An O atom (bonded to 1 In and 2 Ga; 3.11 Å from the defect) (the higher in coupling of 2 such) at an O vacancy (charge 0; the missing O was bonded to 2 In and 1 Ga; nearest metals In at 2.4 Å, In at 2.5 Å, Ga at 3.1 Å, Ga at 3.4 Å and In at 3.5 Å) in amorphous InGaZnO4 of low density (5.24 g/cm³) was studied in r2SCAN (remark: such values missed their lab check; a learned potential made the glass), where its oxygen-17 quadrupolar coupling C_Q equals 5.53 MHz and its quadrupole asymmetry parameter η equals 0.37.